Within DFT-r2SCAN, O₁₄P₄Ru₂Tl (P1̄) is found to have a calculated band gap of 0.12 eV.
Within DFT-HSE06, CH₃I (Pnma) is found to have a calculated band gap of 4.45 eV.
Within DFT-HSE06, N₆W₅ (P6₃/mcm) is found to have a calculated band gap of 0.00 eV.
Within DFT-HSE06, C8H5ClN2O (P21/c) is found to have a calculated band gap of 3.21 eV.
CrS₈Sb₃Tl₃ (R3̄m) was studied in DFT-HSE06, where its calculated band gap equals 0.00 eV.
C₁₄H₁₁NO₃S (P1̄) was studied in DFT-HSE06, where its calculated band gap equals 3.37 eV.
FeIn₈Sc₂ (P4/mmm) was studied in DFT-r2SCAN, where its calculated band gap equals 0.00 eV.
Within DFT-HSE06, La4O3Br4 (Pmm2) is found to have a calculated band gap of 1.22 eV.
Within DFT-r2SCAN, FePdPtRh (I4̄m2) is found to have a calculated band gap of 0.00 eV.
Within DFT-HSE06, Cl₃Gd₂H₂I (P3m1) is found to have a calculated band gap of 4.06 eV.
Br₄Cs₃I₃Pb₂ (Immm) was studied in DFT-HSE06, where its calculated band gap equals 2.38 eV.
Within DFT-HSE06, B₃KO₉Sr₄ (Ama2) is found to have a calculated band gap of 6.00 eV. In experiments on it, the optical gap is 3.91 eV (powder, 298 K, diffuse reflectance).
Within DFT-r2SCAN, Cr₃IrV₄ (P4/mmm) is found to have a calculated band gap of 0.00 eV.
Within DFT-HSE06, Cs₄NaO₁₂Pu₃ (Im3̄m) is found to have a calculated band gap of 2.24 eV.
LaV3O9 (P21/m) was studied in DFT-HSE06, where its calculated band gap equals 4.20 eV.
C₈H₁₂CuN₆O₄ (P1̄) was studied in DFT-HSE06, where its calculated band gap equals 3.52 eV.
RbTl2F8 (C2/m) was studied in DFT-HSE06, where its calculated band gap equals 3.03 eV.
Within DFT-r2SCAN, CMoNb (Fdd2) is found to have a calculated band gap of 0.00 eV.
Within DFT-r2SCAN, Li₄NaO₅Ta (C2/m) is found to have a calculated band gap of 4.29 eV.
Na₂Cd(SO₄)₂·4H₂O (P2₁/c) was studied in DFT-HSE06, where its calculated band gap equals 6.32 eV.
Within DFT-HSE06, NaO₁₂V₃Zr₂ (R3̄c) is found to have a calculated band gap of 4.42 eV.
Within DFT-HSE06, CaGeH₂O₄ (Cc) is found to have a calculated band gap of 5.82 eV.
Within DFT-HSE06, LiN₄Ta₂U (P2/m) is found to have a calculated band gap of 0.00 eV.
Within DFT-HSE06, AuSiTe (Pnma) is found to have a calculated band gap of 0.00 eV.
Ca₂O₆RuSc (P2₁/c) was studied in DFT-HSE06, where its calculated band gap equals 2.25 eV.
Within DFT-r2SCAN, Pd3Sn2As (Cmc21) is found to have a calculated band gap of 0.00 eV.
Cs₂S₃Ti (Cmcm) was studied in DFT-HSE06, where its calculated band gap equals 2.23 eV.
FeTi3S6 (P-31c) was studied in DFT-HSE06, where its calculated band gap equals 0.84 eV.
Within DFT-HSE06, Pu3SeBr7 (P3m1) is found to have a calculated band gap of 2.93 eV.
Within DFT-HSE06, O₇P₂Ta (P2₁) is found to have a calculated band gap of 1.74 eV.
Within DFT-HSE06, ordered Rb₀.₂Na₀.₈Br (C2/m) is found to have a calculated band gap of 5.35 eV.
NiAs-type CuSn was studied in DFT-r2SCAN, where its calculated band gap equals 0.00 eV.